First-principles data

HfSSe on HfSe$_{2}$ with the Se plane at the interface (Se-Hf-S upward), sliding from AbC AcB to AbC BaC stacking, registry given bottom first, anions in caps, strained to a shared lattice constant a | HSE06-D3(BJ) on r2SCAN+rVV10 geometries (remark: not checked against measurements) | change in the electrostatic potential discontinuity, top-side minus bottom-side vacuum -110.0 mV | switchable vertical polarization in 2D (half the absolute difference in areal dipole density between the two states) 0.487 pC/m
bilayer of MoSiGeN4 (N-Si-N-Mo-N-Ge-N from the bottom) sliding from AbBcBbA BcCaCcB to AbBcBbA CaAbAaC stacking, stacking notation starts at the bottom, capitals mark anions | HSE06-D3(BJ) on r2SCAN+rVV10 geometries (remark: not checked against measurements) | change in the electrostatic potential discontinuity, top-side minus bottom-side vacuum -239.7 mV | switchable vertical polarization in 2D (half the absolute difference in areal dipole density between the two states) 1.061 pC/m
bilayer of GaSe-type GaInTe2 (Te-Ga-In-Te from the bottom) sliding from AbbA BccB to AbbA CaaC stacking, stacking notation starts at the bottom, capitals mark anions | HSE06-D3(BJ) on r2SCAN+rVV10 geometries (remark: not checked against measurements) | change in the electrostatic potential discontinuity, top-side minus bottom-side vacuum 70.8 mV | switchable vertical polarization in 2D (half the absolute difference in areal dipole density between the two states) 0.313 pC/m
180°-twisted (antiparallel) GeI$_{2}$ bilayer whose stacking slides from AbC AcB to AbC BaC, stacking notation starts at the bottom, capitals mark anions | r2SCAN+rVV10 (remark: not checked against measurements) | change in the electrostatic potential discontinuity, top-side minus bottom-side vacuum -9.6 mV | switchable vertical polarization in 2D (half the absolute difference in areal dipole density between the two states) 0.043 pC/m | interlayer binding energy per unit area 12.47 meV/Å^2 | barrier to relative in-plane translation of the layers 15.42 meV per unit cell | area-normalized sliding barrier 0.999 meV/Å^2 | τ$_{max}$ for interlayer sliding 207 MPa
a bilayer of GaSe-type GaInSe2 (Se-Ga-In-Se from the bottom) on ZrSe2 sliding from AbC AccA to AbC BaaB stacking, sites lettered from the bottom, anions in capitals, strained to a common lattice | HSE06-D3(BJ) on r2SCAN+rVV10 geometries (remark: not checked against measurements) | change in the electrostatic potential discontinuity, top-side minus bottom-side vacuum -66.0 mV | switchable vertical polarization in 2D (half the absolute difference in areal dipole density between the two states) 0.292 pC/m
parallel bilayer of WSi$_{2}$N$_{4}$ sliding from AbBcBbA BcCaCcB to AbBcBbA CaAbAaC stacking, out-of-plane pressure of 1 GPa, stacking labeled bottom to top, anions in uppercase | HSE06-D3(BJ) on r2SCAN+rVV10 geometries (remark: not checked against measurements) | change in the electrostatic potential discontinuity, top-side minus bottom-side vacuum -318.6 mV | switchable vertical polarization in 2D (half the absolute difference in areal dipole density between the two states) 1.410 pC/m